HSE06 hybrid DFT predicts that an O vacancy with added H near the interface of amorphous Al2O3 on ZnO(11-20) (0.5 Å into the amorphous Al2O3 from interface 1) (remark: one site in one model; a lower structure may be missing; the passivant doesn't stay bonded at the defect; its depth differs with its charge; not checked against measurements) has a reaction energy ΔE of passivation by atom exchange with H2 molecules, for a Fermi level in the middle of the ZnO band gap (ΔE < 0 if exothermic) of -1.24 eV.

HSE06+D3(BJ) gives an O vacancy with added H near the interface of amorphous Al2O3 on monolayer WSe2 (at a depth of 1.7 Å in amorphous Al2O3 from interface 1) (remark: one site in one model; not checked against measurements) a passivation reaction energy (exothermic negative), exchanging atoms with H2 gas molecules, Fermi level at mid-gap of monolayer WSe2 of -0.52 eV.

r2SCAN meta-GGA predicts that V_Si plus added H close to the interface between Si2N2O and Si(001) (at a depth of 3.5 Å in the Si from interface 1) (remark: one site in one model; a broken-symmetry spin state; not checked against measurements) has a passivation energy relative to H2 molecules (negative if exothermic) with the Fermi level at Si midgap of -0.94 eV.

r2SCAN meta-GGA predicts that a regular Si-Si bond with added H near the interface of SiO2 on Si0.5Ge0.5(001) strained to Si (located in Si0.5Ge0.5, interface 1 at a distance of 1.6 Å) (remark: one site in one model; its depth differs with its charge; not checked against measurements) has a reaction energy ΔE of passivation by atom exchange with H2 molecules, for a Fermi level in the middle of the Si0.5Ge0.5 band gap (ΔE < 0 if exothermic) of 1.12 eV.

r2SCAN meta-GGA predicts that defect complex of Cu_In and H near the interface of amorphous HfO2 on amorphous In2O3 (at a depth of 3.2 Å in amorphous In2O3 from interface 1) (remark: one site in one model; includes a wider rearrangement of the stack; its depth differs with its charge; not checked against measurements) has a reaction energy of passivation with H2 as the atomic reservoir, E_F at midgap of amorphous In2O3 (negative if exothermic) of -2.19 eV.

r2SCAN meta-GGA predicts that an O vacancy with added 2 H near the interface of HfO2 on GaN(0001) (0.8 Å into the amorphous HfO2 from interface 1, the Ga face, (0001), of GaN against HfO2) (remark: one site in one model; includes a wider rearrangement of the stack; a lower structure may be missing; not checked against measurements) has a reaction energy ΔE of passivation by atom exchange with H2 molecules, for a Fermi level in the middle of the GaN band gap (ΔE < 0 if exothermic) of -1.57 eV.

HISS predicts that a regular Ge-Ge bond with added 2 H near the interface of GeO2 on Ge(001) (model 2) (at a depth of 0.0 Å in the Ge from interface 1) (remark: one site in one model; the defect moves or rebonds away from this site; not checked against measurements) has a passivation energy relative to H2 molecules (negative if exothermic) with the Fermi level at Ge midgap of -0.23 eV.

HSE06 hybrid DFT gives S on Si's site with added H near the interface of SiO2 on Si(001) (model 3) (3.7 Å into the Si from interface 1) (remark: one site in one model; not checked against measurements) a passivation energy relative to H2 molecules (negative if exothermic) with the Fermi level at Si midgap of -0.65 eV.

r2SCAN meta-GGA gives the nitrogen dangling bond (two silicon neighbors) with added hydrogen close to the interface between Si3N4 and (001) silicon (at a depth of 0.6 Å in the Si from interface 1) (remark: one site in one model; a lower structure may be missing; the same calculation in HSE06 missed its lab check) a passivation energy relative to H2 molecules (negative if exothermic) with the Fermi level at Si midgap of -1.32 eV.

HSE06 hybrid DFT gives a Ga vacancy with added 3 H near the interface of Si3N4 on the polar faces of Al0.25Ga0.75N (3.2 Å from interface 1 on the Al0.25Ga0.75N side, metal-face Al0.25Ga0.75N(0001) in contact with Si3N4) (remark: one site in one model; not checked against measurements) a reaction energy ΔE of passivation by atom exchange with H2 molecules, for a Fermi level in the middle of the Al0.25Ga0.75N band gap (ΔE < 0 if exothermic) of -7.04 eV.